Computed values

Within B3LYP-D4/C-PCM with no outer waters, aqueous [Fe(C2H7NO)(H2O)4]²⁺ (octahedral, quintet, ligand bound by 1 alcohol OH and 1 amine N, protonated at coordinated alcohol O; ligand, in any protonation state: ethanolamine) is found to have a bond length from Fe to the ligand's amine N of 2.161 Å, a bond length from Fe to the ligand's alcohol OH of 2.237 Å, a shortest bond length from Fe to water of 2.141 Å and a longest bond length from Fe to water of 2.170 Å.